CCSD(T)//ωB97X-D3(BJ) predicts that gaseous WCp (name: (cyclopentadienyl)tungsten) (remark: a ground state's spin is unsure; a structure keeps a stray imaginary mode) has an adiabatic EA of 1.02 eV.
ωB97M-V//ωB97X-D3(BJ) predicts that gaseous LaCl2(thf) (name: dichloro(tetrahydrofuran)lanthanum) (remark: not checked against measurements) has an EA_ad (anion is a loosely bound fragment complex) of 0.45 eV.
PBE0-D3(BJ)//ωB97X-D3(BJ) gives gaseous S(NEtMe)2 (name: bis(ethylmethylamido)sulfur) (remark: not checked against measurements; the ion is at best metastable) an EA_ad (anion is a loosely bound fragment complex) of -0.39 eV and an anion VDE (anion is a weakly bound complex of fragments) of 1.89 eV.
B2GP-PLYP-D3(BJ)//ωB97X-D3(BJ) predicts that gaseous Hf(GeH3)(NMe2)3 (name: tris(dimethylamido)(germyl)hafnium) (remark: not checked against measurements; the ion is at best metastable; a dipole-bound anion wouldn't show in this basis) has an adiabatic EA of -0.30 eV.
CCSD(T)//ωB97X-D3(BJ) gives gaseous CdO (name: cadmium monoxide) (remark: not checked against measurements; the neutral has a lower form; this method's vertical and adiabatic electronic energies are in an impossible order, so at least one is poor) an adiabatic EA of 2.29 eV.
PBE0-D3(BJ)//ωB97X-D3(BJ) gives gaseous Zn(allyl)2 (name: bis(allyl)zinc) (remark: not checked against measurements) an adiabatic EA of 0.14 eV and a vertical detachment energy (VDE) of the anion of 0.83 eV.